Calculations on electrons in MgCN2 [R-3m] with HSE06 + SOC yield a 600 K Seebeck coefficient when doped to 1e+18 carriers per cubic centimeter of -675 μV/K, a 600 K Seebeck coefficient when doped to 1e+19 carriers per cubic centimeter of -477 μV/K, a 600 K Seebeck coefficient when doped to 1e+20 carriers per cubic centimeter of -282 μV/K and a 600 K Seebeck coefficient when doped to 1e+21 carriers per cubic centimeter of -112 μV/K. With r²SCAN+U and HSE06, we obtain for double perovskite Ca2NiWO6 a wavenumber of the most intense infrared band of 587 cm⁻¹, an absolute infrared intensity of the most intense band of 1255 km/mol, a combined IR intensity of all vibrational modes of 10420 km/mol and a frequency of the highest polar LO mode of 772 cm⁻¹. Calculations on SrRu4Sb12 [Im-3] with DFT (r2SCAN) yield an averaged Sr self-IFC of 36 N/m, an averaged Ru self-IFC of 198 N/m and an averaged Sb self-IFC of 132 N/m. Calculations on RbScO2 [R-3m] with DFT (r2SCAN) yield a low-frequency dielectric constant of 17.3. With HSE06 + SOC, we obtain for Bi4SeS5 [C2/m] an intrinsic Seebeck coefficient at 300 K with DOS scattering of -764 μV/K, an intrinsic Seebeck coefficient at 600 K with DOS scattering of -402 μV/K and an intrinsic Seebeck coefficient at 900 K with DOS scattering of -274 μV/K. With r²SCAN+rVV10, we obtain for Al2Te2Se [Imm2] (absolute temperature 300 K) a lattice contribution to the thermal conductivity parallel to a of 9.7 W/(m K), a b-axis lattice thermal conductivity of 6.1 W/(m K) and a lattice thermal conductivity along the c axis of 4.5 W/(m K). Calculations on 2H-SnS2 (absolute temperature 300 K) with r²SCAN+rVV10 yield a median mean free path of heat-carrying phonons of 64 nm, a median heat-carrier speed of 3.1 km s⁻¹ and a median heat-carrier lifetime of 18 ps. With DFT (r2SCAN), we obtain for La2O2(SO4) [C2/c] (absolute temperature 600 K) an upper cut-off frequency enclosing 50% of the integrated spectral thermal conductivity κ(ω) of 70 cm⁻¹ and an upper cut-off frequency enclosing 90% of the integrated spectral thermal conductivity κ(ω) of 412 cm⁻¹. With DFT (r2SCAN), we obtain for ZnBeSe2 [P-4m2] a vibrational free energy F_vib at T = 50 K of 43 meV atom⁻¹, a vibrational free energy F_vib at T = 100 K of 39 meV atom⁻¹, a vibrational free energy F_vib at T = 200 K of 24 meV atom⁻¹, a vibrational free energy F_vib at T = 298 K of -1 meV atom⁻¹, a vibrational free energy F_vib at T = 600 K of -119 meV atom⁻¹ and a vibrational free energy F_vib at T = 1000 K of -333 meV atom⁻¹. Calculations on ZnScInS4 [Imma] with DFT (r2SCAN) yield a clamped-ion dielectric permittivity ε(∞) of 6.71, a lattice contribution to the static dielectric constant of 7.70, an optical index n of 2.59, a birefringence of 0.032, a normal-incidence reflectivity from ε∞ of 0.196 and an electronic polarizability of 23.1 Å³ per formula unit. Calculations on TiNbO4 [C2/m] with r²SCAN+U and HSE06 yield a frequency of the highest polar LO mode of 897 cm⁻¹. Calculations on n-type carriers in K3HoV2O8 [P-3m1] with hybrid DFT (HSE06) yield a 900 K Seebeck coefficient when doped to 1e+18 carriers per cubic centimeter of -762 μV/K, a 900 K Seebeck coefficient when doped to 1e+19 carriers per cubic centimeter of -564 μV/K, a 900 K Seebeck coefficient when doped to 1e+20 carriers per cubic centimeter of -367 μV/K and a 900 K Seebeck coefficient when doped to 1e+21 carriers per cubic centimeter of -178 μV/K. Calculations on Sr2Zn2O2SeS [P3m1] with DFT (r2SCAN) yield an averaged Sr self-IFC of 118 N/m, an averaged Zn self-IFC of 127 N/m, an averaged O self-IFC of 157 N/m, an averaged Se self-IFC of 110 N/m and an averaged S self-IFC of 98 N/m. Calculations on n-type carriers in Bi2GeTe4 [R-3m] with HSE06 + SOC yield a 600 K Seebeck coefficient when doped to 1e+18 carriers per cubic centimeter of 20 μV/K, a 600 K Seebeck coefficient when doped to 1e+19 carriers per cubic centimeter of -115 μV/K and a 600 K Seebeck coefficient when doped to 1e+20 carriers per cubic centimeter of -100 μV/K. With DFT (r2SCAN), we obtain for Hf2Ni2InBi [I-42d] a vibrational free energy F_vib at T = 50 K of 28 meV atom⁻¹, a vibrational free energy F_vib at T = 100 K of 23 meV atom⁻¹, a vibrational free energy F_vib at T = 200 K of 3 meV atom⁻¹, a vibrational free energy F_vib at T = 298 K of -29 meV atom⁻¹, a vibrational free energy F_vib at T = 600 K of -169 meV atom⁻¹ and a vibrational free energy F_vib at T = 1000 K of -415 meV atom⁻¹. With r²SCAN+U, we obtain for CaVSi2O6 [C2/c] an rms vibrational amplitude of Si in the a direction at 298 K of 0.061 angstrom, a r.m.s. amplitude of vibration of silicon parallel to the b axis at 298 K of 0.065 angstrom, a Si c-axis RMS displacement at 298 K of 0.061 angstrom, an rms vibrational amplitude of O in the a direction at 298 K of 0.079 angstrom, a r.m.s. amplitude of vibration of oxygen parallel to the b axis at 298 K of 0.084 angstrom and an O c-axis RMS displacement at 298 K of 0.079 angstrom.